We ran r²SCAN on Ti2TaPtN in P4/mmm and found that its electric field gradient Vzz at Ti is -7.17 ×10²¹ V/m², its Ti-site field-gradient asymmetry parameter is 0.36, its absolute value of eQV_zz/h at the titanium nucleus is 42.8 MHz, its Ti NQR frequency ν_NQR (highest line) is 9.06 MHz, its electric field gradient Vzz at Ta is -31.6 ×10²¹ V/m² and its Ta-site field-gradient asymmetry parameter is 0.00. We ran r²SCAN on RuBaO4F in P-1 and found that its absolute value of eQV_zz/h at the ruthenium nucleus is 105 MHz, its Ru NQR frequency ν_NQR (highest line) is 31.1 MHz, its electric field gradient Vzz at F is -1.09 ×10²¹ V/m² and its F-site field-gradient asymmetry parameter is 0.15. We ran r²SCAN on Zn4Ag2Ti in Cmmm and found that its L* is 84, its color coordinate a* is 4, its b* value is -3 and its C* (CIELAB color) is 5. We ran r²SCAN on Cu3Sc2Y in P4/mmm and found that its shear modulus μ is 40.6 GPa, its modulus of elasticity is 106 GPa, its lateral contraction ratio ν is 0.30, its D_calc is 5.64 g cm⁻³, its modulus of hydrostatic compression is 88.0 GPa and its A^U is 0.05. When MoZrHf in I4mm is calculated with r²SCAN, the absorptive part of the interband relative permittivity at 0.5 eV is 58, the absorptive part of the interband relative permittivity at 0.75 eV is 64, the absorptive part of the interband relative permittivity at 1 eV is 38, the absorptive part of the interband relative permittivity at 1.25 eV is 26, the absorptive part of the interband relative permittivity at 1.5 eV is 21 and the absorptive part of the interband relative permittivity at 2 eV is 17. When Sn4Pd3IrBa2 in P-4m2 is calculated with r²SCAN, the resistivity–mean free path product along the worst axis is 50.5 ×10⁻¹⁶ Ω m². When wurtzite CuH is calculated with r²SCAN, the band gap pressure coefficient is 4.2 meV/GPa, the computed change in band gap per unit volumetric strain is -0.50 eV, the computed rate of change of the minimum vertical gap with the natural logarithm of volume is 1.32 eV and the modulus of hydrostatic compression is 119 GPa. Experimentally, CuH (P63mc) has a bulk modulus of 72.5 GPa (298 K, DAC XRD compression). We ran r2SCAN+rVV10 on BiLa5Se4 in Immm and found that its resistivity–mean free path product along the worst axis is 26.1 ×10⁻¹⁶ Ω m². When Sn4ZnRu in I4/mcm is calculated with r²SCAN, the absorptive part of the interband relative permittivity at 0.5 eV is 23, the absorptive part of the interband relative permittivity at 0.75 eV is 25, the absorptive part of the interband relative permittivity at 1 eV is 27, the absorptive part of the interband relative permittivity at 1.25 eV is 25, the absorptive part of the interband relative permittivity at 1.5 eV is 35 and the absorptive part of the interband relative permittivity at 2 eV is 33. We ran GW (G0W0 from r2SCAN) on Ta2NiBa3O9 in P-3m1 and found that its computed min. direct gap is 4.64 eV, its QP renormalization factor Z_VBM is 0.70 and its QP weight at the CBM is 0.80. When La4BiAs2 in Cmcm is calculated with r2SCAN+rVV10, the DOS at EF is 0.63 per eV per atom. When Rh2ScSb2 in Pmmn is calculated with r²SCAN, the σ_abs/V for a small spherical nanoparticle in water at λ = 400–700 nm is 15 μm²/μm³ and the σ_abs/V for a small spherical nanoparticle in water at λ = 700–1350 nm is 5.6 μm²/μm³. When YCoCuGe2 in I-4m2 is calculated with r²SCAN, the average QTAIM charge of Y is 1.71 e, the average QTAIM charge of Co is -0.13 e, the average QTAIM charge of Cu is -0.21 e and the average QTAIM charge of Ge is -0.69 e. When ZnPt2Rh in P4/mmm is calculated with r²SCAN, the σ_abs/V for a small spherical nanoparticle in water at λ = 400–700 nm is 13 μm²/μm³ and the σ_abs/V for a small spherical nanoparticle in water at λ = 700–1350 nm is 3.6 μm²/μm³. We ran r²SCAN on Rh2SiAs in Pmn21 and found that its L* is 75, its color coordinate a* is -2, its b* value is 2 and its C* (CIELAB color) is 3. We ran r²SCAN on ordered W0.5Mo0.5Pt in Pmm2 and found that its shear modulus μ is 155 GPa, its modulus of elasticity is 398 GPa, its lateral contraction ratio ν is 0.29, its D_calc is 18.3 g cm⁻³, its modulus of hydrostatic compression is 309 GPa and its A^U is 0.21.